Computed values

gaseous Zr(OiPr)3 (name: triisopropoxozirconium) was studied in ωB97M-V without VV10//ωB97X-D3(BJ), where its permanent electric dipole moment equals 0.18 D. Within scalar-relativistic r2SCAN, an isolated pair of neutral Cu and Y atoms (lowest electronic state found, positive if the Y end is positive) is found to have a net electric dipole at a pair distance of 0.6 Å of 3.07 D, a net electric dipole at a pair distance of 0.7 Å of 4.22 D, a net electric dipole at a pair distance of 0.8 Å of 4.92 D, a net electric dipole at a pair distance of 0.9 Å of 5.38 D, a net electric dipole at a pair distance of 1 Å of 5.54 D and a net electric dipole at a pair distance of 1.1 Å of 5.42 D. gaseous PCl2(SH) was studied in PBE0-D3(BJ), where its total dipole moment equals 1.54 D, its highest occupied molecular orbital (HOMO) energy equals -7.71 eV, its calculated ε_LUMO − ε_HOMO equals 6.36 eV, its ZPVE equals 34.7 kJ/mol, its entropy at 298 K and standard pressure equals 339 J/(mol K) and its harmonic ν̃ of the most intense IR band equals 510 cm^-1. gaseous SnCl4(PH3) was studied in PBE0-D3(BJ), where its total dipole moment equals 4.82 D, its highest occupied molecular orbital (HOMO) energy equals -8.56 eV, its calculated ε_LUMO − ε_HOMO equals 5.55 eV, its ZPVE equals 82.0 kJ/mol, its entropy at 298 K and standard pressure equals 446 J/(mol K) and its harmonic ν̃ of the most intense IR band equals 383 cm^-1. an isolated pair of neutral Li and Y atoms (lowest electronic state found, positive if the Y end is positive) was studied in scalar-relativistic r2SCAN, where its net electric dipole at a pair distance of 2.4 Å equals -1.03 D. Within PBE0-D3(BJ), gaseous SnH (remark: spin-orbit coupling is treated only roughly) is found to have a total dipole moment of 0.51 D, a highest occupied molecular orbital (HOMO) energy of -4.98 eV, a calculated ε_LUMO − ε_HOMO of 1.86 eV, a ZPVE of 10.2 kJ/mol, an entropy at 298 K and standard pressure of 213 J/(mol K) and a harmonic ν̃ of the most intense IR band of 1713 cm^-1. Within ωB97M-V without VV10//ωB97X-D3(BJ), gaseous BHFCl (name: chlorofluoroborane) is found to have a permanent electric dipole moment of 0.73 D. gaseous NbCl5 was studied in ωB97X-D3(BJ), where its magnitude of the dipole moment equals 0.02 D.